First-principles data

compound	system	method	remark	ΔE_ads prior to reaction (< 0 when bound) [eV]	product energy relative to the separated reactants [eV]
(100) silicon with a 2×1 dimer reconstruction and every dimer atom singly H-terminated	etch step H2O2(g) → H2O (near the surface, with no covalent bond to it) + O (on a further Si and its neighbour Si), with the surface's Si-Si parted (the first reaction of H2O2 near the Si-Si dimer bond of (*Si)2(*SiH)SiH; biaxially strained by +2%), 1.23 nm² supercell	HSE06-D3(BJ)//r2SCAN+rVV10 with a ωB97M-V cluster correction	not checked against measurements	-0.27	-5.15